First-principles data

Formula; Symmetry; System; Method; Remark; Principal ¹⁷O hyperfine value (smallest in size) [MHz]; Principal ¹⁷O hyperfine value (middle in size) [MHz]; Principal ¹⁷O hyperfine value (largest in size) [MHz]; Core-polarization part of the isotropic ¹⁷O hyperfine coupling [MHz]
monoclinic HfO2; P2_1/c, monoclinic; Li(i)-N(O) pair, charge +1, spin 1/2, on the O site with 3 Hf at a mean 2.08 Å, about C1 symmetry, nucleus: O with 3 Hf at 2.03 to 2.16 Å, 2.86 Å from the atom with the most spin; HSE06 hybrid DFT; this charge is never the stable one; -3.98; -4.23; -15.8; 3.05
α-Al2O3; -; V(Al)-Hf(Al) pair, charge +1, spin 3/2, about C1 symmetry, nucleus: O with 4 Al at 1.87 to 1.99 Å, 4.85 Å from the atom with the most spin; HSE06 hybrid DFT; the ground state is unsure; -2.02; -2.18; -26.2; 6.57
wurtzite OZn; P6_3mc, hexagonal; Zn-site vanadium, charge +1, spin 1, about C3v symmetry, nucleus: O with 4 Zn at 1.96 to 1.98 Å, 3.8 Å from the atom with the most spin, mean of 6 alike; HSE06 hybrid DFT; -; 0.01; -0.04; -0.55; 0.01
beta-Ga2O3; C2/m; In on Ga's site next to Mg on Ga's site, charge 0, spin 1/2, on the Ga site with 6 O at a mean 2.00 Å and the Ga site with 6 O at a mean 2.00 Å, about C1 symmetry, nucleus: O with 2 Ga at 1.91 to 2.09 Å and 1 Mg at 2.13 Å, with the most spin; HSE06 hybrid DFT; -; 75.4; 77.8; -310; 110